Computed values

Crystal  Symmetry  System  Functional  Remark  Result  observed
KNaB2O4  Pmn21  -  DD-r2SCANH  -  excess of the least direct gap over the band gap by DD-r2SCANH 0.09 eV  -
CoOsF6  R-3  -  r2SCAN+U  the magnetic order is undecided  net magnetic moment 0.00 μB per atom  -
Zn2SiTe4  I-4  -  HSEsol  -  formation energy -0.36 eV per atom  -
RhIrIn2  P4/mmm  -  DFT-r2SCAN  -  net magnetic moment 0.00 μB per atom  -
GdWB2  Pmmn  -  DFT-r2SCAN  -  formation energy -0.44 eV per atom  -
NaTlTe2  I4/m  -  r2SCAN+rVV10  -  computed band gap 0.00 eV  -
ZrNH  F-43m  compare: mixture  RPBE against the same mixture  -  energy in RPBE above the mixture of its competing phases 68 meV per atom  -
NaRhSe2  P-3m1  -  DFT-r2SCAN  -  energy above competing phases -59 meV/atom  -
Li2TiSe2  P-3m1  -  DFT-r2SCAN  -  net magnetic moment 0.00 μB per atom  -
TiVMo  I4mm  -  DFT-PBE  -  density 7.04 g/cm³; energy above competing phases 11 meV/atom; cohesive energy 5.72 eV/atom; states at Fermi level 1.55 per eV per atom  -
KPdF3  Pm-3m  -  DFT-r2SCAN  -  largest atomic moment 1.46 μB; magnetisation 0.29 T  -
Na3B4N5  P-6  -  DFT-r2SCAN  -  volume 13.1 Å³ per atom  -
V3O5 (trivanadium pentoxide)  P-1  -  r2SCAN+U  -  density 4.69 g/cm³; energy above competing phases -22 meV/atom  V3O5 (P2/c): density 4.73 g/cm³
As2Se2S  Cm  -  vdW-DF3-opt2  -  volume 24.2 Å³ per atom  -
EuBeSiO4  P63  -  r2SCAN+rVV10  the magnetic order is undecided  largest atomic moment 6.79 μB; magnetisation 0.99 T; lead of parallel spins over the best other order 1 meV per magnetic atom  -
V2MoO8  C2  -  DFT-r2SCAN  -  net magnetic moment 0.00 μB per atom  -